Simulation summary

crystal, space group, system, functional, remark, result, measured
ZnGeO2, P4mm, -, rev-vdW-DF2, -, cell volume per atom 15 Å3/atom, -
GaIn3O6, "Pm, monoclinic", -, HSE06@PBE, -, calculated E_g 2.4 eV, -
alpha-magnesium bismuthide, "P-3m1, trigonal", -, PBEsol, -, crystal density 5.906 g/cm^3; average nearest-neighbour interatomic distance 2.959 Å; a 4.662 Å; c-axis length 7.333 Å; average distance from the Bi site to its 7 nearest neighbors 3.021 Å, "density 5.945 g/cm³ (298 K), a = 4.67, c = 7.4 Å (anti-La2O3 type (D5_2))"
ScInN2, R-3m, "+2.4% uniaxial strain along [1-100], other dimensions held", PBE, -, average nearest-neighbour interatomic distance 2.298 Å; minimum first-shell distance around Sc 2.278 Å; longest center-to-vertex distance in the Sc coordination polyhedron 2.306 Å, -
In2PBi, "R3m, rhombohedral", uniaxial [11-20] strain of -1.6%, PBEsol, -, c-axis length 22.16 Å; crystal density 6.266 g/cm^3; average nearest-neighbour interatomic distance 2.637 Å; minimum first-shell distance around Bi 2.823 Å; longest center-to-vertex distance in the Bi coordination polyhedron 2.913 Å; average transverse strain 0.563 %, -
WMoS4, "R3m, rhombohedral", -, MACE-MPA-0+D3(BJ) (machine-learned potential), -, cell volume per atom 18 Å3/atom, -
rhombohedral BiAlO3, "R3c, rhombohedral", uniaxial [0001] strain of -2.4%, PBEsol, doubtful, hole effective mass (harmonic mean over directions) 1.157 m₀, -
14H-SiC, P3m1, -1.2% biaxial strain in the (0001) plane, PBEsol, -, hole effective mass (harmonic mean over directions) 0.747 m₀; strain-induced change in total energy 6.330 meV atom⁻¹; direction-averaged in-plane stress σ_ip (positive for tension) -7.511 GPa, "unstrained SiC (α, hexagonal, P63mc): hole mass 1 m_e"